Simulation summary

Compound & Space group & System & experimental value & Method & Remark & Result \\
\hline
lithium zirconate & Cmmm, #65 & - & - & rigid-ion Morse (force field) & without LO-TO splitting & top zone-centre optical mode 861 1/cm \\
GeNi$_{2}$O$_{6}$ & C2/m, #12 & - & - & evGW0@r²SCAN & - & theoretical band-gap energy 2.86 eV \\
cadmium diarsenide & I4$_{1}$22, #98 & at 3 GPa & CdAs2 (I4122) at ambient pressure: band gap 1.0 eV (298 K) & HSE06@PBE & - & theoretical band-gap energy 0.84 eV \\
Au$_{3}$B$_{2}$Y & P6/mmm, #191 & on the lattice of YIr3B2 & - & r²SCAN-L & - & density of states N(E) averaged over approximately E$_{F}$ ± 0.2 eV 0.488 states/eV per atom \\